Simulation summary

| Crystal | Space group | Case | Theory | Calculated energy band gap [eV] |
|---|---|---|---|---|
| intermetallic Pt5PdCu4 | P4/mmm | (110) slab, slab thickness = 7.7 Å | hybrid DFT (HSE06) | 0.0 |
| WMoSeTe3 | Pmn21 | sheet, 1 layer | HSEsol | 1.5 |